Compound	Symmetry	Functional	K0 [GPa]
Fe4CoPd5	#123	PET-OMat-S (machine-learned potential)	141